{"formula": "trigonal Y3AsS2(11-20)", "sg": "P-3m1", "case": "film thickness 9.8 Å", "xc": "LDA", "N(E) within ~0.2 eV of EF [states/eV per atom]": 0.568}
{"formula": "cubic Ra2YMoO6(110)", "sg": "Fm-3m", "case": "film thickness 11.9 Å", "xc": "r2SCAN+rVV10", "N(E) within ~0.2 eV of EF [states/eV per atom]": 0.548}
{"formula": "Ti2Pd2Ag", "case": "thin (100)-oriented layer, ~15 Å thick, indexed on the ordered crystal's axes", "xc": "HISS", "remark": "doubtful: the cells may be in different spin or electronic states, so their differences needn't come from the stated change", "N(E) within ~0.2 eV of EF [states/eV per atom]": 0.558}
{"formula": "rhombohedral Ni2AuSn2Sb2(0001)", "sg": "R-3m", "case": "film thickness 8.8 Å", "xc": "OFR2", "N(E) within ~0.2 eV of EF [states/eV per atom]": 0.649}
{"formula": "WCr5", "sg": "C2/m", "xc": "r2SCAN+rVV10", "N(E) within ~0.2 eV of EF [states/eV per atom]": 0.589}
{"formula": "Ca2MgRh3", "case": "thin (10-10)-oriented layer, around 10 Å in thickness, indices relative to the ordered structure's axes, outermost Ca exchanged for Sr", "xc": "HSE06", "N(E) within ~0.2 eV of EF [states/eV per atom]": 0.496}
{"formula": "SrMg2SnSi", "sg": "I4mm", "case": "(100) surface, 6.9 Å film", "xc": "v2-sregTM", "N(E) within ~0.2 eV of EF [states/eV per atom]": 0.535}
{"formula": "Ru2Co2CuAl5", "sg": "P4/mmm", "case": "(110) surface, 6.3 Å film", "xc": "r2SCAN", "N(E) within ~0.2 eV of EF [states/eV per atom]": 0.574}
{"formula": "rhombohedral MgZr2N(11-20)", "sg": "R3m", "case": "film thickness 8.2 Å", "xc": "r2SCAN", "N(E) within ~0.2 eV of EF [states/eV per atom]": 0.747}
{"formula": "MoSi2-type Au2Al", "sg": "I4/mmm", "xc": "HISS", "N(E) within ~0.2 eV of EF [states/eV per atom]": 0.200, "Fermi velocity averaged over the Fermi surface [10⁵ m/s]": 13.81}
{"formula": "tetragonal Ti3Ru2Au", "sg": "P4/mmm", "xc": "r2SCAN", "N(E) within ~0.2 eV of EF [states/eV per atom]": 0.706}
{"formula": "trigonal Ti6Pb2O(10-10)", "sg": "P-3m1", "case": "film thickness 20.6 Å", "xc": "HSE06", "N(E) within ~0.2 eV of EF [states/eV per atom]": 0.611}